{"compound": "amorphous MoO3, OH coverage 4.1 nm⁻² (native MoOx model)", "system": "reaction O-H* + Ru(acac)2(CO)2 → O-Ru(acac)(CO)2* + Hacac (Ru(acac)2(CO)2 = bis(acetylacetonato)dicarbonylruthenium), cell footprint 1.46 nm²", "method": "optB88-vdW//r²SCAN+rVV10", "remark": "r2SCAN+rVV10 missed its lab check on barriers; from a constrained structure, not a true saddle; one patch of a glass that a learned potential made", "activation barrier (from the adsorbed state) [eV]": 0.70, "transition-state energy (relative to the separated reactants) [eV]": -0.66}
{"compound": "amorphous indium-gallium oxide (1:5 In:Ga)", "system": "O atom (bonded to 3 Ga at 1.83 to 1.90 Å), defect-free quenched configuration #1", "method": "r²SCAN with semicore states", "remark": "such values missed their lab check; a learned potential made the glass", "quadrupole coupling C_Q of ¹⁷O [MHz]": 6.24}
{"compound": "C at the Σ5 (310)[001] symmetric tilt grain boundary of Ir (fcc)", "system": "interstitial impurity, 4.28 impurity atoms per nm²", "method": "LAK + Landauer transport", "remark": "the same calculation in r2SCAN missed its lab check on pure metals' clean boundaries; the functionals differ widely on the added resistance; may not be converged", "specific resistance added to the clean boundary's [fΩ m²]": 0.078, "specific resistance [fΩ m²]": 0.897, "mean electron reflection probability [%]": 64.4, "Landauer conductance per area [×10¹⁵ S/m²]": 0.7175}
{"compound": "acid dissociation [CoF4(H2O)2]⁻ ⇌ [CoF4(OH)(H2O)]²⁻ + H⁺ in aqueous solution", "method": "r²SCAN-D4/SMD//B3LYP-D4 with no outer waters and a literature proton hydration energy", "remark": "the same calculation in ωB97M-V/SMD missed its lab check; the method's mean absolute error on like measurements is 4.0 log units", "pKa at 25 °C": 11.9}
{"compound": "4H-SiC(000-1) surface covered with H atoms", "system": "neutral Ga atom on Si's site, calculated in a cell of 0.98 square nanometers", "method": "HSE06-D3(BJ)//r²SCAN+rVV10", "remark": "a state is metallic, and so sensitive to the k-mesh; its electronic state is in doubt; its k-points omit Γ, so the gap may be too wide", "theoretical gap of the thin slab with its surface states (with Ga in the sixth atomic layer) [eV]": 0.12, "highest occupied level of the slab (with Ga in the sixth atomic layer, relative to vacuum) [eV]": -4.40, "lowest unoccupied level of the slab (with Ga in the sixth atomic layer, relative to vacuum) [eV]": -4.28}
{"compound": "NH3 adlayer on the Ni(111) surface", "system": "0.85 nm² of surface per periodic cell", "method": "optB88-vdW//rev-vdW-DF2", "remark": "not checked against measurements; at best metastable in rev-vdW-DF2", "mean adsorption energy per adsorbate (negative if bound) (7.1 per nm²) [eV]": -0.47}
{"compound": "Al(CH3)2F adsorbed on the Al/Rh-terminated RhAl(110) surface", "method": "rev-vdW-DF2", "remark": "this method missed its lab check on binding energies", "harmonic free energy of adsorption at 10 Pa (200 °C) [eV]": -0.29, "harmonic free energy of adsorption at 10 Pa (300 °C) [eV]": 0.00, "harmonic free energy of adsorption at 10 Pa (400 °C) [eV]": 0.28}
{"compound": "AlMe2Cl adsorbed on hydroxylated monoclinic ZrO2(001), with 7.5 bridging OH per nm²", "system": "molecular adsorption, coverage 0.93 nm⁻²", "method": "r²SCAN+rVV10", "shortest bond from adsorbate Cl to surface Zr [Å]": 2.80, "shortest bond from adsorbate Al to surface O [Å]": 1.82, "largest change in Al-Cl bond length on adsorption [Å]": 0.151, "largest change in Al-C bond length on adsorption [Å]": 0.042}
{"compound": "missing O atom at the (010) 180° domain wall of ferroelectric orthorhombic HfO2 (space group Pca2₁)", "system": "with the tetragonal pattern kept and the polar layers in register, at -1% biaxial strain across the polar axis, charge +2, defect at (0.25, 0.75, 0.25) of the non-polar parent's cell, 3-fold O site, one defect per 53 Å² of wall", "method": "r²SCAN on r²SCAN+rVV10 geometries", "remark": "not checked against measurements; uncorrected for its images' field, which can attract the wall", "size of its energy difference between the two domains [eV]": 0.021}
{"compound": "gas-phase ion-pair formation e⁻ + Ti(allyl)Cl3 → TiCl3⁻ + allyl⁺ + e⁻", "method": "PBE0-D3(BJ)//ωB97X-D3(BJ)", "remark": "not checked against measurements", "thermochemical threshold energy at 0 K [eV]": 7.87}
{"compound": "the gas-phase reaction LaCp2(SH) → LaCp2 + SH", "method": "a collision-limit estimate on ωB97M(2)//PBE0-D3(BJ)", "remark": "not checked against measurements", "log10 of an upper bound on the high-pressure rate constant in s⁻¹ (200 °C)": -27.3, "log10 of an upper bound on the high-pressure rate constant in s⁻¹ (300 °C)": -19.6, "log10 of an upper bound on the high-pressure rate constant in s⁻¹ (400 °C)": -14.3}
{"compound": "gas-phase reaction Bi(NHMe)3 → BiH(NHMe)2 + HN=CH2", "method": "ωB97M-V//PBE0-D3(BJ)", "remark": "not checked against measurements", "activation enthalpy at 298 K (one step) [kJ/mol]": 186.1, "Gibbs energy of activation at 298 K and 1 bar (one step) [kJ/mol]": 186, "Gibbs energy of activation at 500 K and 1 bar (one step) [kJ/mol]": 187, "Gibbs energy of activation at 700 K and 1 bar (one step) [kJ/mol]": 188}